Computed values

| Crystal | Symmetry | Case | Functional | Remark | Result |
|---|---|---|---|---|---|
| BaGa2SiS6 | P1 | - | r2SCAN | - | vibrational Helmholtz energy A_vib at 298 K -3 meV/atom |
| ZrIr2Pd | P4/mmm | - | r2SCAN | - | unsigned quadrupole coupling constant (QCC) of Ir 168 MHz; highest-frequency Ir NQR line 88.3 MHz |
| Mg5Rh4Pt | P4/mmm | - | r2SCAN | - | electric field gradient Vzz at Pt -5.44 ×10²¹ V/m²; Pt-site field-gradient asymmetry parameter 0.00 |
| rhombohedral LaAlO3 | R-3c | Hf dopant on an Al site neighboring a Ca dopant on a La site (HfAl–CaLa) | r2SCAN | - | association energy for (Ca_La-Hf_Al)^0 from Ca_La^-1 + Hf_Al^+1 (energy cost of separating the pair) 0.25 eV |
| Si2Te | Cmcm | electron transport | r2SCAN with spin–orbit coupling | The undoped crystal's own electrons and holes change the coefficient by 10 μV/K or more up to 10²⁰ per cm³ at 300 K, up to 10²⁰ at 600 K and up to 10²¹ at 900 K, and the second set's often at heavier doping and lower temperature too. Those values, of which some even have their sign reversed, hang on the overlap, and on giving electrons and holes the same relaxation time. r2SCAN can close a real gap. HSE06 gives these bands a gap of 0.05 eV | thermopower at 300 K for a doping level of 1e+19 cm⁻³ 9 μV/K |
| K6Si2O7 | P21/c | C dopant on an O site (CO), Wyckoff site 2a, x = 0, y = 0, z = 0 | r2SCAN with HSE06 band edges | - | (+2/+1) thermodynamic transition level above the valence band edge 0.71 eV |
| Ga4TiO8 | C2/m | Nb dopant on a Ti site (NbTi), at the chemical potential limit most favorable to the defect | r2SCAN with HSE06 band edges | further charges may be stable | energy of defect formation with the Fermi level at the gap centre -1.23 eV |
| La3Au2As4 | C2/m | 197Au Mössbauer spectrum | r2SCAN+rVV10 | - | Au quadrupole splitting 2.13 mm/s; electric field gradient Vzz at Au 18.9 ×10²¹ V/m²; Au-site field-gradient asymmetry parameter 0.62 |
| Ba3Zn | P4/mmm | - | r2SCAN | - | product of resistivity and electron mean free path along the least favourable axis 126 ×10⁻¹⁶ Ω m² |
| Li7IrO6 | R3 | - | r2SCAN | - | electric field gradient Vzz at Ir 25.6 ×10²¹ V/m²; Ir-site field-gradient asymmetry parameter 0.20; unsigned quadrupole coupling constant (QCC) of Ir 505 MHz; highest-frequency Ir NQR line 254 MHz |
| Sc3PtIn2 | Cmmm | - | r2SCAN | - | electric field gradient Vzz at Pt -13.5 ×10²¹ V/m²; Pt-site field-gradient asymmetry parameter 0.64 |
| Hf2CrB2 | P4/mbm | - | r2SCAN with spin–orbit coupling | - | magnetocrystalline anisotropy constant 0.11 MJ/m³; E_MCA 0.045 meV per magnetic atom |
| CuScO2(11-22) covered by rhombohedral BaTiO3(11-20) | - | - | r2SCAN+rVV10 | - | interface dipole Δ -0.95 eV |
| MgSiAs2(001)/ZnSnP2(100), fit 3 | - | - | r2SCAN+rVV10 | not checked against measurements | valence band discontinuity ΔEv (positive if higher in MgSiAs2) -0.03 eV; conduction band discontinuity ΔEc (positive if higher in MgSiAs2) 0.12 eV |
| Y3Fe2CoNi6 | R-3m | - | r2SCAN | - | centre of gravity of the occupied Ni 3d states with respect to the Fermi energy -2.16 eV |
| V2O3(SeO3)2 | P21/c | C dopant on an O site (C_O), 4e (0.06, 0.54, 0.84), under optimal growth conditions for forming this defect | r2SCAN+rVV10 with HSE06 band edges | further charges may be stable | charge-state +3 formation energy (EF at the VB maximum) 0.20 eV |
| La2BiCuS5 | Pnma | - | r2SCAN | - | polaronic hole mass 1.9 m_0 |
| GaAl2VO6 | R3 | - | r2SCAN with spin–orbit coupling | - | magnetocrystalline anisotropy constant -0.19 MJ/m³; E_MCA -0.11 meV per magnetic atom |
| Nb2Fe3Zn | R-3m | - | r2SCAN with spin–orbit coupling | - | magnetocrystalline anisotropy constant 1.06 MJ/m³; E_MCA 0.18 meV per magnetic atom |
| NiPt | I41/amd | - | r2SCAN | - | electric field gradient Vzz at Pt -3.80 ×10²¹ V/m²; Pt-site field-gradient asymmetry parameter 0.00 |
| Co2Zn | C2/m | - | r2SCAN with spin–orbit coupling | - | magnetocrystalline anisotropy constant 0.29 MJ/m³; E_MCA 0.031 meV per magnetic atom; anisotropy field 0.65 T; magnetic hardness parameter 0.54; upper bound on (BH)_max 248 kJ/m³ |
| Sn6PoSe5 | C2/m | - | r2SCAN+rVV10 | - | electric field gradient Vzz at Po 4.44 ×10²¹ V/m²; Po-site field-gradient asymmetry parameter 0.95 |
| Ba8N2S | C2/m | - | r2SCAN+rVV10 | - | net magnetic moment μ 0.0 μ_B/atom |
| LuBi2O4I | P4/mmm | - | r2SCAN | - | Fröhlich α (holes) 2.91; hole-polaron binding energy Eb 118 meV; polaronic hole mass 2.2 m_0 |
| Rh5AuIn4 | P4/mmm | - | r2SCAN | - | electric field gradient Vzz at Au 1.19 ×10²¹ V/m²; Au-site field-gradient asymmetry parameter 0.00; unsigned quadrupole coupling constant (QCC) of Au 15.7 MHz; highest-frequency Au NQR line 7.86 MHz |
| Hf4AuC2Sb | P-6m2 | - | r2SCAN | - | electric field gradient Vzz at Au -45.4 ×10²¹ V/m²; Au-site field-gradient asymmetry parameter 0.00; unsigned quadrupole coupling constant (QCC) of Au 601 MHz; highest-frequency Au NQR line 300 MHz; electric field gradient Vzz at C 0.03 ×10²¹ V/m² |
| SrCa3Pu2N6 | C2/m | - | r2SCAN | - | calculated bandgap 0.5 eV |
| Fe3NiIr2 | Cmmm | 193Ir Mössbauer spectroscopy | r2SCAN | - | Ir quadrupole splitting 1.18 mm/s; electric field gradient Vzz at Ir 7.62 ×10²¹ V/m²; Ir-site field-gradient asymmetry parameter 0.09 |
| La2CdRhO6 | P21/c | - | r2SCAN shifted to the HSE06 gap | - | direct absorption coefficient at 589 nm 4.1 per μm |
| KHoS2(0001) covered by β-W(111) | - | - | r2SCAN+rVV10 | this method failed a lab check: work of separation | W_sep 0.37 J/m² |
| NiGe3P4 | I-42m | - | GW (G₀W₀@HSE06) | - | calculated Eg (direct) 0.50 eV |
| Na3PmBi2Te6 | C2/m | - | HSE06 | 4f levels left out | bandgap calculated with spin–orbit coupling (SOC) 1.48 eV; calculated smallest same-k valence-to-conduction gap with SOC 1.66 eV |